When Ba1 Pt2 Sb6 Sr1 [Amm2] is calculated with PBEsol (remark: doubtful: it includes the strain energy of another functional's geometry), the energy of mixing from BaPtSb3 and SrPtSb3 in the I4mm structure is 1.532 meV/atom.